DFT results

[DFT-r2SCAN] monoclinic La1 P4 Sc1 Y2 in P2/m, Sn(P) defect (next to 1 La, 2 Sc and 3 Y), substituted fraction x = 1/16: density of electronic states g(E) within roughly 0.4 eV on either side of the Fermi level = 0.213 states/eV per atom